DFT results

Within DFT (r2SCAN), the (001) surface of Ni8SnAs2 (P-1) (12.0 Å film) is found to have a surface energy of 1.60 J/m2.

a FeWBaP2(100) slab (I-4m2) (3.8 Å film) was studied in vdW-DF2, where its surface energy equals 0.99 J/m2.

a MnBa3N3(0001) slab (P6_3/m) (10.9 Å film) was studied in DFT (r2SCAN), where its surface energy equals 0.48 J/m2.

a MnRbCs2O4(100) slab (Imm2) (9.4 Å film) was studied in hybrid DFT (HSE06), where its surface energy equals 0.32 J/m2.

The (100) surface of YRh2Ga2 (P4/nmm) (8.4 Å film) was studied in r2SCAN+SOC (remark: doubtful: it includes the strain energy of another functional's geometry), where its surface energy equals 1.48 J/m2.

Within vdW-DF-cx, a Ga2Pt4Ca3(110) slab (C2/m) (7.8 Å film) (remark: doubtful: it includes the strain energy of another functional's geometry) is found to have a surface energy of 1.32 J/m2.

a NiPt4Co(110) slab (P4/mmm) (7.7 Å film) was studied in r2SCAN+rVV10 (remark: doubtful: it includes the strain energy of another functional's geometry), where its surface energy equals 2.63 J/m2.

The (001) surface of BaAs2P (C2/m) (4.5 Å film) was studied in hybrid DFT (HSE06), where its surface energy equals 0.38 J/m2.

Within hybrid DFT (HSE06), an InNi2PdSb(11-20) slab (P3m1) (8.4 Å film) (remark: doubtful: it includes the strain energy of another functional's geometry) is found to have a surface energy of 1.11 J/m2.

a K2SiH6(11-20) slab (P-3m1) (5.3 Å film) was studied in DFT (PBEsol), where its surface energy equals 0.40 J/m2.

The (10-10) surface of UPtAl (P-62m) (11.9 Å film) was studied in MACE-MPA-0 (machine-learned potential), where its surface energy equals 1.56 J/m2.

The (100) surface of MoMn2B4 (Immm) (4.5 Å film) was studied in PET-OMat-S (machine-learned potential), where its surface energy equals 3.04 J/m2.

Within DFT-LDA, the (110) surface of MgGeN2 (I-42d) (5.0 Å film) is found to have a surface energy of 2.14 J/m2.

a Ni2Ti3(110) slab (P4/mmm) (8.4 Å film) was studied in PET-MAD-S 1.6 (machine-learned potential), where its surface energy equals 1.84 J/m2.

an Al5PdCo4(110) slab (P4/mmm) (7.9 Å film) was studied in DFT (r2SCAN), where its surface energy equals 2.28 J/m2.

Within SevenNet-l3i5+D3(BJ) (machine-learned potential), a Hg2Cd3STe4(010) slab (P1) (4.5 Å film) is found to have a surface energy of 0.28 J/m2.

Within PBEsol+D3, a Hg3Cd2Te5(100) slab (Imm2) (4.6 Å film) (remark: doubtful: it includes the strain energy of another functional's geometry) is found to have a surface energy of 0.38 J/m2.

Within PET-OMat-S (machine-learned potential), a GaPd2Ba(11-20) slab (R-3m) (6.6 Å film) is found to have a surface energy of 0.73 J/m2.

Within SevenNet-0 (machine-learned potential), the (001) surface of Fe3Co2Ni7 (C2) (18.1 Å film) is found to have a surface energy of 1.75 J/m2.

Within DFT (PBEsol), an AlCuLaSi2(100) slab (I-4m2) (8.1 Å film) is found to have a surface energy of 1.22 J/m2.

Within PET-OMAD-S (machine-learned potential), the (100) surface of V2WSi2 (P4/mbm) (16.1 Å film) is found to have a surface energy of 2.60 J/m2.

a CoNa3O2(100) slab (P4_2/mnm) (4.6 Å film) was studied in HISS (remark: doubtful: it includes the strain energy of another functional's geometry), where its surface energy equals 0.52 J/m2.

Within DFT-LDA, the (001) surface of CoCu3Sn6 (P21/c) (4.6 Å film) (remark: doubtful: it includes the strain energy of another functional's geometry) is found to have a surface energy of 1.03 J/m2.

Within DFT (PBEsol), the (001) surface of TaV2N (C2/m) (11.2 Å film) is found to have a surface energy of 3.81 J/m2.